compound & space group & system & method & remark & result \\
\hline
Ga₂O₃ (amorphous) & - & Ga atom (bonded to 4 O; 2.51 Å from the defect) at interstitial H (charge -1; as a hydroxyl; nearest metals Ga at 2.5 Å, Ga at 2.5 Å, Ga at 2.7 Å, Ga at 2.9 Å and Ga at 3.1 Å) & LAK on r²SCAN geometries & such values missed their lab check; a learned potential made the glass; metals trap two of the electrons & ⁷¹Ga QCC (C_Q) 20.2 MHz \\
amorphous SiO₂ with a surface OH density of 4.1 nm⁻² & - & band of the C-C stretch of CH2 bonded to C and Si (mixed with the C-C stretch of CH3 bonded to C; rock of CH3 bonded to C; one mode per cell) at the reacting site after the step O-H* + Si(nPr)(OMe)3 → O-Si(nPr)(OMe)2* + MeOH, in-plane cell area of 1.5 nm² & rev-vdW-DF2 & such values missed their lab check in r2SCAN+rVV10; one small patch, and a learned potential made the glass; the product may have lower forms & harmonic vibrational frequency 886 1/cm \\
(CH3)2NNH2 adsorbed on Ru(0001) precovered with 5.9 CH3 per nm² & - & 1.02 nm² cell & rev-vdW-DF2 & - & net atoms-in-molecules (AIM) charge of the adsorbate 0.08 e; adsorbate-induced work function change -0.48 eV; ω_max of the adsorbate (harmonic) 3311 1/cm \\
monoclinic HfO₂(001) hydroxylated to 7.6 bridged OH groups/nm² & - & surface Hf atom (bonded to 6 O, and to Cl of the adsorbate; 1.1 Å below the adsorbate-free surface's top heavy atom) beside reacted HCl (split into Cl (on Hf) and H (on O)), surface coverage 0.95 nm⁻² & r²SCAN on r²SCAN+rVV10 geometries & other products may be lower & ground-state Bader charge of Hf 2.65 e; q_Bader(Hf) with the core hole (hole charge included) 2.77 e \\
P-on-Si substitution at the tetragonal-MoSi₂(110)/3C-SiC(111) coincidence interface, Si-terminated on the SiC side & - & solute on the most open Si site, one per 0.71 nm², 4:9 cell match, 0.1° rotation, SiC strain -2% and -2.3% & DFT (r2SCAN) & not checked against measurements; an idealized interface, with no sites tried inside the SiC & bulk-to-segregation-site energy difference for the solute, substitutional in bulk MoSi₂ as reference (negative = exothermic segregation) -0.25 eV \\
the aqueous cleavage of the Si-O bond of Si(OH)2F-OSi(OH)3 (a cluster model of SiO2) by H3PO4 & - & 3 further explicit waters, etchant at 1 mol/L, associative path & ωB97M-V/C-PCM//B3LYP-D4 & this method missed its lab check & G_rel of the reactant complex (RC) at 25 °C, with the infinitely separated reactants set to zero -3.9 kJ mol⁻¹; Gibbs free energy of the first intermediate (adduct) relative to the separated reactants at 25 °C 17.1 kJ mol⁻¹ \\
reactant complex of the gas-phase oxidative addition Ru(acac)2(CO) + CH3CH2I → Ru(C2H5)(acac)2I(CO) & - & singlet; acac: acetylacetonate & ωB97X-D3(BJ) & - & scissile C–I bond distance 2.13 Å; bond order (Mayer) of the C–I bond broken on going from reactants to products 1.00; d(Ru–C) for the bond formed by the reaction 3.62 Å; Ru-C Mayer bond order (bond formed by the reaction) 0.00; d(Ru–I) for the bond formed by the reaction 2.65 Å; Ru-I Mayer bond order (bond formed by the reaction) 0.63 \\
single adatom of Cu at a step of type A (square microfacet) on Hf(0001) & - & - & transition-state theory on RPBE with PBEsol's prefactor & the same calculation in r2SCAN+rVV10 missed its lab check on barriers; the program warned about an electronic state; the slab's magnetism may be an artefact & edge-diffusion jump rate per path along the base of the step at 25 °C 1.6e+06 s⁻¹; edge-diffusion jump rate per path along the base of the step at 100 °C 2.9e+07 s⁻¹; edge-diffusion jump rate per path along the base of the step at 250 °C 7.9e+08 s⁻¹; edge-diffusion jump rate per path along the base of the step at 400 °C 4.9e+09 s⁻¹ \\
perovskite superlattice with SrTiO₃ and CaTiO₃ layered parallel to the (001) plane & - & 3 then 1 cation planes, unstressed, s.g. Pmc2₁, a ≤ b in pseudocubic axes & PBEsol on r²SCAN+rVV10 geometries & this method missed its lab check & electronic dielectric constant along a 6.12; optical dielectric constant along the b axis 6.12; high-frequency relative permittivity parallel to the c axis 6.22 \\
reaction Ni(CH2CHCH2)(Cp)* → Ni(CH2CHCH2)* + (Cp)* on Al-terminated NiAl(100) & - & - & harmonic transition-state theory on r²SCAN+rVV10//rev-vdW-DF2 & the same calculation in rev-vdW-DF2 missed its lab check on barriers & log10 of the rate constant of the forward reaction in s⁻¹ at 200 °C 10.4; log10 of the rate constant of the forward reaction in s⁻¹ at 300 °C 10.9; log10 of the rate constant of the forward reaction in s⁻¹ at 400 °C 11.2; log10 of the site-normalized backward rate constant in s⁻¹ at unit coverages, 300 °C 0.2; log10 of the reactive sticking probability at 300 °C 0.0 \\
aqueous Si-C bond cleavage of SiF₃-CH=CH₂ by OH⁻ (cluster model of an as-deposited or plasma-treated low-k film) & - & extra explicit waters: 3, etchant: 1 M, mechanism: associative & LC-ωPBE-D3(BJ)/SMD//B3LYP-D4 & this method missed its lab check; the change with temperature is unreliable & common logarithm of the transition-state theory (TST) rate per bond per second in 1 molar etchant at 80 °C -6.6 \\
NTi₂ & #136 & Cd diffusion via vacancies, substituting for Ti, as a complex with a vacant Ti site & DFT (r2SCAN) & - & transition-state cadmium magnetic moment 0 Bohr magnetons; relaxation volume ΔV_rel at the transition state 3.3 Å³; shortest Cd-N interatomic distance at the saddle point 2.52 Å; shortest Cd-Ti interatomic distance at the saddle point 2.66 Å \\
β-Si₃N₄(0001) with 6.0 × 10¹⁴ OH/cm² and 6.0 × 10¹⁴ NH/cm² & - & etch step (*N)Si(OH)3 + H2O(g) + H2O(g) → *NH + H2O(g) + Si(OH)4(g) (H2O breaking the last Si-N back bond, with a second H2O as the proton's relay; once the site has reacted with 2 H2O), simulation cell of 1.50 nm² & transition-state theory on RPBE//r²SCAN+rVV10 & r2SCAN+rVV10 missed its lab check on barriers; a higher saddle may lie on the way; the reference surface relaxed to a lower form; the surface is metastable, as it has a lower form & common logarithm of the rate coefficient in s⁻¹ for crossing the barrier from the adsorbed state at 25 °C -26.3; common logarithm of the rate coefficient in s⁻¹ for crossing the barrier from the adsorbed state at 250 °C -10.6; common logarithm of the rate coefficient in s⁻¹ for crossing the barrier from the adsorbed state at 600 °C -2.3 \\
*CO₂ → *CO + *O on the Al/Ru-terminated RuAl(110) facet & - & - & RPBE//rev-vdW-DF2 & the reactant is unbound in this method, so this means little & E_TS − E_IS, with the adsorbed reactant as initial state 0.15 eV \\
cyclo[C(CH₃)(SiI₂)CHCHCHCH](ads) → MeCp(ads) + SiI₂(ads) on ScSi(010), Sc/Si-terminated, axes c < a < b & - & - & harmonic transition-state theory on RPBE//rev-vdW-DF2 & a pose with a barely broken bond is lower; the path may rise further; only an estimate, as no saddle converged; a reactant or product has no intact minimum; further bonds break past the saddle & log10 of the rate constant of the forward reaction in s⁻¹ at 200 °C 5.1; log10 of the rate constant of the forward reaction in s⁻¹ at 300 °C 6.2; log10 of the rate constant of the forward reaction in s⁻¹ at 400 °C 6.9 \\
pristine Pd(111) & - & ordered monolayer of the phosphonic acid C12H27O3P (R-PO(OH)2 → RPO3H* + ½ H2, R = dodecyl), coverage 4.36 molecules nm⁻², 2 per surface cell & rev-vdW-DF2 & r2SCAN+rVV10's magnetism here may be an artefact; without spin, though the layer may be magnetic & number of gauche defects in the tails 0 per cell; avg. no. of bonds to substrate 2 per molecule; average O(molecule)–Pd(surface) bond distance 2.16 Å \\
vacuum-separated Hf₀.₅Zr₀.₅O₂ (011) slab containing 8 cation layers and constructed from the monoclinic structure (space group P21/c) & - & Hf and Zr ordered on alternate planes, each surface having 1 × (2 N in place of 3 O) per 38 Å² & r²SCAN+rVV10 & not checked against measurements & avg. cation Bader charge, cation layer no. 1 from higher-vacuum-level surface 2.44 e; avg. cation Bader charge, cation layer no. 2 from higher-vacuum-level surface 2.56 e; avg. cation Bader charge, cation layer no. 3 from higher-vacuum-level surface 2.63 e; avg. cation Bader charge, cation layer no. 4 from higher-vacuum-level surface 2.66 e; avg. cation Bader charge, cation layer no. 5 from higher-vacuum-level surface 2.66 e; avg. cation Bader charge, cation layer no. 6 from higher-vacuum-level surface 2.64 e \\
bond-breaking step HCOOH* → CHOH* + oxygen adatom on rhodium (111) with a preadsorbed PF₃ density of 3.0 nm⁻² & - & in-plane cell area 1.01 nm² & harmonic transition-state theory on RPBE//rev-vdW-DF2 & an adsorbed state may be short-lived; the barrier may be too high, as the path starts above the reactants' lowest state & log10 of the site-normalized backward rate constant in s⁻¹ at unit coverages, 300 °C 6.0 \\
hydroxyl-terminated monoclinic ZrO₂(001) with 7.5 bridging OH/nm², loaded with 3.7 HCl/nm² & - & surface area of 1.07 nm² per cell & r²SCAN+rVV10 & - & avg. Bader partial charge, added Cl on 1 Zr -0.72 e; average Cl–Zr bond length of added Cl bonded to 1 Zr 2.593 Å \\
ordered In₀.₂₅Al₀.₇₅As & #215 & Ca at the Al position, ordered phase of the alloy & hybrid DFT (HSE06) & not converged with the cell's size; not checked against measurements & zero-phonon line (ZPL) for electron capture at q = 0 1.93 eV; Franck-Condon shift d_FC for capture of an electron by a center of charge 0 0.26 eV; mean energy of the phonons coupled to electron capture by a center of charge 0 25 meV; S (Huang–Rhys, lower bound) for e⁻ capture at q = 0 10.6; configuration-coordinate crossing-point barrier for electron capture by the 0 charge state 2.61 eV; photoluminescence peak energy for radiative recombination of a conduction-band electron with the defect in charge state 0 1.66 eV \\
non-crystalline Ga-Zn oxide of metal composition Ga:Zn = 1:2 & - & H atom (of a hydroxyl; nearest O at 0.985 and 1.84 Å; its O has Zn at 1.99 Å (which has 4 O), Zn at 2.01 Å (4 O), Zn at 2.03 Å (5 O)) at interstitial H (charge +1; as a hydroxyl; nearest metals Zn at 2.4 Å, Zn at 2.4 Å, Zn at 2.4 Å, Ga at 2.6 Å and Zn at 2.8 Å) & DFT (r2SCAN) & such values missed their lab check, which had only other elements; a learned potential made the glass; includes a lasting rearrangement of the glass & ²H quadrupole coupling constant C_Q 0.230 MHz; EFG tensor asymmetry 0.03 \\
borophosphosilicate glass with three B and two P to 14 Si (modelled as Si28B6P4O75) & - & reaction B-O + H2S → B-SH + H-O of one molecule with one B-O bond, at one 1.37 Å bond picked for a low transition state, with the attacked B bonded to 3 O, and the leaving O to 1 B and 1 Si at an angle of 127° to the bond & rev-vdW-DF2 on r²SCAN+rVV10 geometries & not checked against measurements; the glass is a bond-switching model & energy of the unreacted molecule adjacent to the bond vs. the isolated molecule and guest-free glass -0.08 eV \\
the reaction MoF6* → MoF5* + F* on Mo(321) precovered with 10.8 F per nm² & - & 1.11 nm² cell & harmonic transition-state theory on optB88-vdW//rev-vdW-DF2 & the same calculation in rev-vdW-DF2 missed its lab check on clean surfaces' barriers; any barrier to entering the layer is left out; may be too fast, as any rise to the separated fragments isn't counted & common logarithm of the reaction probability per surface collision from the gas phase at 300 °C, layer blocking not included 0.0 \\
Si₂Ti & #63 & interstitial I (Iᵢ) diffusion, I on the Si site with that atom kicked out in the ground state, along the fastest diffusion direction, [001], HI and H₂ at 1 bar each, assuming a dilute solution and no compound formation & r²SCAN+rVV10 + harmonic transition-state theory on rescaled r²SCAN geometries and vibrations & not checked against measurements; the lowest interstitial has a host atom off its site, which may take a high barrier to reach; the small cell strains the interstitial, raising its energy; the small cell strains the saddle, raising its energy; a lower path may have been missed; reaching this path from the most stable site may cost more & log₁₀ of the permeability Φ (atoms m⁻¹ s⁻¹) at 100 °C -133.0; log₁₀ of the permeability Φ (atoms m⁻¹ s⁻¹) at 400 °C -66.4; log₁₀ of the permeability Φ (atoms m⁻¹ s⁻¹) at 800 °C -35.4 \\